{"formula": "La2RhAu3Al4", "sg": "P-4m2", "xc": "r²SCAN", "bandwidth of hyperbolic dispersion [eV]": 0.00, "mean ε2 over 800–2500 nm (interband only, no Drude term)": 36}
{"formula": "orthorhombic Nb₂BC", "sg": "Cmcm", "xc": "r²SCAN", "absorptive part of the interband relative permittivity at 3 eV": 18, "absorptive part of the interband relative permittivity at 5 eV": 12}
{"formula": "tetragonal Y₂MgMnC", "sg": "P4/mmm", "xc": "r²SCAN", "maximum integrated spin magnetization within an atomic sphere [μ_B]": 2.95}
{"formula": "BaV(BO3)2", "sg": "R-3", "xc": "r²SCAN+U", "single-crystal elastic constant C15 [GPa]": -11.3}
{"formula": "rhombohedral BaPdPt₂", "sg": "R-3m", "xc": "r²SCAN", "absorptive part of the interband relative permittivity at 0.5 eV": 62, "absorptive part of the interband relative permittivity at 0.75 eV": 29, "absorptive part of the interband relative permittivity at 1 eV": 26, "absorptive part of the interband relative permittivity at 1.25 eV": 31, "absorptive part of the interband relative permittivity at 1.5 eV": 20, "absorptive part of the interband relative permittivity at 2 eV": 27}
{"formula": "SbAsO4", "sg": "P21/m", "xc": "r²SCAN+rVV10", "bulk modulus K [GPa]": 38}
{"formula": "tetragonal Ti₂MoSn", "sg": "P4/mmm", "xc": "r²SCAN", "G [GPa]": 62.8, "E-modulus [GPa]": 165, "Poisson ratio": 0.32, "ρ_calc [g/cm3]": 7.47, "bulk modulus [GPa]": 149, "universal anisotropy": 0.13}
{"formula": "tetragonal LaPd₇P₂", "sg": "I4/mmm", "xc": "r²SCAN", "color coordinate L*": 74, "CIELAB a* (+ red, − green)": 0.00, "CIELAB yellow-blue coordinate b*": 1, "CIE 1976 a,b chroma": 1}
{"formula": "tetragonal CaMgIrGe₂", "sg": "I-4m2", "xc": "r²SCAN", "bulk resistivity times mean free path along the axis where the product is largest [×10⁻¹⁶ Ω m²]": 23.1}
{"formula": "tetragonal Sc₃PdGa₂", "sg": "P4/mmm", "xc": "r²SCAN", "bulk modulus K [GPa]": 95}
{"formula": "HfAuZn", "sg": "P63/mmc", "xc": "r²SCAN", "absorptive part of the interband relative permittivity at 0.5 eV": 34, "absorptive part of the interband relative permittivity at 0.75 eV": 25, "absorptive part of the interband relative permittivity at 1 eV": 21, "absorptive part of the interband relative permittivity at 1.25 eV": 19, "absorptive part of the interband relative permittivity at 1.5 eV": 18, "absorptive part of the interband relative permittivity at 2 eV": 21}
{"formula": "HfZr3CN3", "sg": "Pm-3m", "xc": "r²SCAN", "color coordinate L*": 90, "CIELAB a* (+ red, − green)": -10, "CIELAB yellow-blue coordinate b*": 66, "CIE 1976 a,b chroma": 67}
{"formula": "Sr3Au6Sn2Si", "sg": "P-3m1", "xc": "r²SCAN", "Au 5d orbital occupancy per atom": 9.7, "occupied Au 5d band center relative to the Fermi level [eV]": -4.85, "Sn 5s orbital occupancy per atom": 1.7, "occupied Sn 5s band center relative to the Fermi level [eV]": -7.08, "Sn 5p orbital occupancy per atom": 3.2, "occupied Sn 5p band center relative to the Fermi level [eV]": -2.30}
{"formula": "CdGa4Sb4S", "sg": "R3m", "xc": "r²SCAN+rVV10", "bulk modulus K [GPa]": 56}
{"formula": "orthorhombic KCeZnTe₃", "sg": "Cmcm", "xc": "r²SCAN+rVV10", "volume [Å³ per atom]": 34}
{"formula": "orthorhombic ThGa", "sg": "Pnma", "xc": "r²SCAN", "reflectivity at 450 nm [%]": 61, "reflectivity at 550 nm [%]": 60, "reflectivity at 633 nm [%]": 59, "reflectivity at 650 nm [%]": 59}
{"formula": "LaAuSnS", "sg": "R-3m", "xc": "r²SCAN+rVV10", "Re ε_r at 633 nm wavelength": 3.8, "imaginary part of the dielectric function at 633 nm": 12}
{"formula": "orthorhombic ZnInF₃", "sg": "Cmcm", "xc": "r²SCAN + SOC", "VB spin splitting [meV]": 0.00, "α (VB spin splitting) [eV Å]": 0.00, "conduction-electron spin splitting [meV]": 0.00, "CB spin-splitting coefficient α [eV Å]": 0.00}
{"formula": "orthorhombic MnPd₃Pt", "sg": "Cmcm", "xc": "r²SCAN", "volume [Å³ per atom]": 15}
{"formula": "trigonal Li₂BrCl", "sg": "P3m1", "xc": "r²SCAN", "nearest-neighbour Li–Cl distance [angstrom]": 2.36, "nearest-neighbour Li–Br distance [angstrom]": 2.49}
{"formula": "rhombohedral Ag₃Sc₃SnSe₈", "sg": "R-3m", "xc": "r²SCAN", "DOS at E_F with SOC [per eV per atom]": 0.03}
{"formula": "orthorhombic W₃Ni₂Ir₂", "sg": "Cmmm", "xc": "r²SCAN", "G [GPa]": 155, "E-modulus [GPa]": 401, "Poisson ratio": 0.29, "ρ_calc [g/cm3]": 18.2, "bulk modulus [GPa]": 325, "universal anisotropy": 0.67}
{"formula": "cubic Ba₂Au₆ZnSi", "sg": "Fm-3m", "xc": "r²SCAN", "volume [Å³ per atom]": 24}
{"formula": "Mg6Pd5In", "sg": "Immm", "xc": "r²SCAN", "Re ε_r at 633 nm wavelength": -11, "imaginary part of the dielectric function at 633 nm": 6.6}